Calculated properties

compound, symmetry, case, theory, remark, result
alpha-quartz SiO2, P3221, "As–H defect pair (As(Si)–H(i)), charge -1, spin 1/2, about C1 symmetry, nucleus: O with 1 H at 0.97 Å and 1 Si at 1.60 Å, 3.01 Å from the atom with the most spin", HSE06 hybrid DFT, this charge is never the stable one, ¹⁷O isotropic hyperfine coupling constant -5.42 MHz; b(¹⁷O) in A∥ = a + 2b -2.06 MHz; ¹⁷O nuclear quadrupole coupling e²Qq/h -7.29 MHz; quadrupole asymmetry parameter 0.45; local spin population from Voronoi analysis 0.017 electrons; local s-channel spin population (PAW-sphere projection) 0.001 electrons
baddeleyite-type HfO2, -, "B replacing Hf, charge +1, spin 1, about C1 symmetry, nucleus: O with 3 Hf at 2.08 to 2.18 Å and 1 O at 2.19 Å, 4.69 Å from the atom with the most spin", PBEsol on HSE06 geometries, "a lower, rearranged state exists", ¹⁷O isotropic hyperfine coupling constant -19.7 MHz; b(¹⁷O) in A∥ = a + 2b -24.5 MHz; ¹⁷O nuclear quadrupole coupling e²Qq/h -5.24 MHz; local spin population from Voronoi analysis 0.318 electrons
sapphire (Al2O3), -, "Si–H defect pair (Si(Al)–H(i)), charge +1, spin 1/2, about C1 symmetry, nucleus: O with 4 Al at 1.86 to 1.99 Å and 1 H at 2.02 Å, 2.02 Å from the atom with the most spin", DD-PBE0 on HSE06 geometries, this charge is never the stable one, ¹⁷O isotropic hyperfine coupling constant -44.0 MHz; b(¹⁷O) in A∥ = a + 2b -10.4 MHz; ¹⁷O nuclear quadrupole coupling e²Qq/h 2.22 MHz; local spin population from Voronoi analysis 0.056 electrons